formula; system; theory; boron–oxygen separation along the bond to the leaving group [angstrom]; imaginary frequency magnitude [cm^-1]
second transition state in the aqueous cleavage of the B-O bond of B(OH)2-OSi(OH)3 (a cluster model of borosilicate glass) by water (helped by acetic acid); "3 further explicit waters, etchant at 1 mol/L, associative path; at this point: 2 H transfers"; B3LYP-D4/C-PCM; 1.559; 840